DFT results

HfZrPtTe₆ in P3m1, no. 156, V_Te× center (site 2 of 6), 36-atom supercell, elemental reference states
functional: r2SCAN+D3(BJ)
formation energy E_f: 3.59 eV

HfSi2O6 in C2/c, neutral O vacancy (site 1 of 3), 36-atom cell, from the pure elements
functional: r2SCAN+rVV10
formation energy E_f: 6.74 eV

HfZrS₂Se₂ in P2/m, no. 10, Hfᵢ× center, 24-atom supercell, elemental reference states
functional: rVV10
remark: doubtful
formation energy E_f: -1.26 eV

Pd12InSb3 in P4/mmm, neutral Pd-on-Sb antisite (site 2 of 2), 32-atom cell, from the pure elements
functional: PBEsol
formation energy E_f: 1.04 eV

PuWC₂ in Pnma, no. 62, V_Pu× center, 32-atom supercell, elemental reference states
functional: LDA
remark: doubtful: it includes the strain energy of another functional's geometry
formation energy E_f: 6.21 eV

MgNi₂In in P4/mmm, no. 123, Mg_Ni× center, 32-atom supercell, elemental reference states
functional: HSE06
remark: doubtful: it includes the strain energy of another functional's geometry
formation energy E_f: 0.79 eV

Nb2Ti3C5 in R-3m, neutral N interstitial, 40-atom cell, from the pure elements
functional: PBEsol
formation energy E_f: 3.25 eV

Zr₆RhSb₂ in P31m, no. 157, Hᵢ× center, 27-atom supercell, elemental reference states
functional: r2SCAN+SOC
remark: doubtful: it includes the strain energy of another functional's geometry
formation energy E_f: -0.62 eV

K₂TaNbO₆ in Cm, no. 8, V_O× center (site 4 of 4), 30-atom supercell, elemental reference states
functional: SevenNet-l3i5 (machine-learned potential)
formation energy E_f: 5.36 eV

Zr₄FeCo in I422, no. 97, V_Fe× center, 24-atom supercell, elemental reference states
functional: r2SCAN
formation energy E_f: 1.16 eV

TiRh4Al5 in P4/mmm, neutral Al vacancy (site 2 of 3), 40-atom cell, from the pure elements
functional: MACE-MPA-0 (machine-learned potential)
formation energy E_f: 2.69 eV

YCu₆O₈Cl in Fm3̄m, no. 225, V_Cu× center, 32-atom supercell, elemental reference states
functional: PBEsol
formation energy E_f: 2.68 eV

Hf₄TaSSe₉ in P1, no. 1, V_Se× center (site 5 of 9), 30-atom supercell, elemental reference states
functional: r2SCAN
remark: doubtful: it includes the strain energy of another functional's geometry
formation energy E_f: 3.25 eV

Sr₂LaInTe₄ in P2/m, no. 10, V_In× center, 32-atom supercell, elemental reference states
functional: r2SCAN
formation energy E_f: 0.55 eV

WSn3S5Se3 in Cm, neutral W-on-Se antisite (site 2 of 3), 24-atom cell, from the pure elements
functional: PBEsol
formation energy E_f: 3.64 eV

Mo₂Se₃Te in R3m, no. 160, V_Te× center, 24-atom supercell, elemental reference states
functional: r2SCAN+rVV10
formation energy E_f: 2.25 eV